[r2SCAN meta-GGA] VNb2N3 (space group P-6m2): E_f = -1.28 eV per atom
[DFT (PBEsol)] ruthenium cobalt silicide (RuCoSi2) (space group P4/mmm, #123): E_f = -0.60 eV per atom